Simulation summary

Compound, Space group, Method, Valence-band hole effective mass within the ab plane [m₀], Hole effective mass along [001] [m₀]
Nb3AtBr7, P3m1, r2SCAN+rVV10, 7.5, 15